Calculated properties

formula, system, method, remark, initial-state contribution to the In 1s binding energy shift from the average over In atoms in the defect-free film [eV], initial-state ΔBE(In 1s) vs. the same atom without the defect [eV]
amorphous phase of In-Ga-Zn-O with 2:1:2 cation stoichiometry, "In atom (with a share of the trapped electrons; neighbours O at 2.02, 2.11, 2.12 and 2.19 Å; nearest metal Zn at 2.96 Å; 2.21 Å from the defect) at an O vacancy holding one H (charge -1; as H on metal; the missing O was bonded to 3 In and 1 Ga; nearest metals Ga at 1.6 Å, In at 2.2 Å, In at 2.4 Å, In at 2.5 Å and Ga at 3.4 Å)", r²SCAN, "not checked against measurements; a learned potential made the glass; the structure isn't a minimum in HSE06; it may ionize in a larger cell; metals trap two of the electrons, and in HSE06 such forms are almost never as stable as charge +1; without the cell's charged background, about 0.2 eV higher per unit of positive charge; with the core hole its sign may differ", 0.22, 0.14
amorphous phase of In-Ga-Zn-O with 2:1:1 cation stoichiometry, "In atom (bonded to 5 O and 1 H; to 6 O without the defect; 2.02 Å from the defect) at an O vacancy holding two H (charge 0; as two H on metals; the missing O was bonded to 4 In; nearest metals In at 1.9 Å, In at 2.4 Å, In at 2.6 Å, In at 3.5 Å and In at 3.6 Å)", r²SCAN, not checked against measurements; a learned potential made the glass; includes a lasting rearrangement of the glass; with the core hole its sign may differ, 0.57, 0.82
amorphous In-Ga oxide (In:Ga = 3:1), "In atom (bonded to 6 O; 2.96 Å from the defect) at interstitial H (charge -1; as H on metal; nearest metals In at 1.7 Å, Ga at 2.3 Å, In at 3.0 Å, Ga at 3.2 Å and Ga at 3.2 Å)", r²SCAN, "not checked against measurements; a learned potential made the glass; the structure isn't a minimum in HSE06; usually not the lowest form at this charge; includes a lasting rearrangement of the glass; without the cell's charged background, about 0.2 eV higher per unit of positive charge; with the core hole its sign may differ", 0.38, 0.18
amorphous In-Ga-O with In:Ga = 2:1, "In atom (bonded to 6 O; 2.63 Å from the defect) at interstitial H (charge +1; as a hydroxyl; nearest metals In at 2.5 Å, In at 2.6 Å, Ga at 2.6 Å, In at 2.6 Å and In at 2.7 Å)", r²SCAN, "not checked against measurements; a learned potential made the glass; without the cell's charged background, about 0.2 eV higher per unit of positive charge; with the core hole its sign may differ", 0.39, 0.36
amorphous phase of In-Ga-Zn-O with 4:1:1 cation stoichiometry, "In atom (bonded to 4 O and 1 H; to 5 O without the defect; 2.06 Å from the defect) at an O vacancy holding two H (charge 0; as two H on metals; the missing O was bonded to 4 In; nearest metals In at 2.2 Å, In at 2.2 Å, In at 2.2 Å, In at 2.3 Å and In at 3.7 Å)", r²SCAN, not checked against measurements; a learned potential made the glass; includes a lasting rearrangement of the glass; with the core hole its sign may differ, 0.51, 0.17
melt-quenched amorphous InGaZnO4 (quench rate 3 K/ps), "In atom (bonded to 6 O; 2.96 Å from the defect) at interstitial H (charge -1; as a hydroxyl; nearest metals Ga at 2.3 Å, Zn at 2.5 Å, Zn at 2.6 Å, In at 3.0 Å and Zn at 3.1 Å)", r²SCAN, "not checked against measurements; a learned potential made the glass; it may ionize in a larger cell; metals trap two of the electrons, and in HSE06 such forms are almost never as stable as charge +1; without the cell's charged background, about 0.2 eV higher per unit of positive charge; with the core hole its sign may differ", 0.08, 0.47
amorphous In-Zn-O with In:Zn = 1:1, "In atom (bonded to 6 O; 3.59 Å from the defect) at an O vacancy holding two H (charge 0; as two H on metals; the missing O was bonded to 2 In and 1 Zn; nearest metals Zn at 1.9 Å, In at 2.0 Å, In at 2.1 Å, In at 3.1 Å and In at 3.4 Å)", r²SCAN, not checked against measurements; a learned potential made the glass; includes a lasting rearrangement of the glass; with the core hole its sign may differ, -0.07, 0.22
amorphous form of In2O3, "In atom (bonded to 5 O; 3.51 Å from the defect) at interstitial H (charge -1; as H on metal; nearest metals In at 1.8 Å, In at 2.2 Å, In at 2.8 Å, In at 3.4 Å and In at 3.5 Å)", r²SCAN, "not checked against measurements; a learned potential made the glass; usually not the lowest form at this charge; without the cell's charged background, about 0.2 eV higher per unit of positive charge; with the core hole its sign may differ", 0.15, -0.05